Simulation summary

Mn2FeCo (P4mm)
functional: GGA-PBE
a-axis length: 2.814 angstrom
unit-cell parameter c: 5.779 angstrom